DFT results

| Crystal | Symmetry | Functional | net magnetization [μB per atom] |
|---|---|---|---|
| RhFe₃O₆ | Pna2₁ | DFT (r2SCAN) | 0.00 |